Computed values

Q: What does LDA give for SnPbTe2 (space group P4/mmm) (1 + 1 superlattice)?
A: The average volume per atom is 31.2 A^3/atom.